Computed values

Cu2AsCl6 (C2/c) by r2SCAN+U+rVV10 -> saturation magnetization 0.055 T, Fermi-level spin polarization -100 %
Na3MnPu3S8 (R-3m) by r²SCAN -> saturation magnetization 0.59 T, Fermi-level spin polarization 100 %
Sc5MnIr6 (Immm) by r²SCAN -> saturation magnetization 0.27 T, Fermi-level spin polarization 41 %
Co4NiPt4 (I4/mmm) by r²SCAN -> saturation magnetization 1.02 T, Fermi-level spin polarization -50 %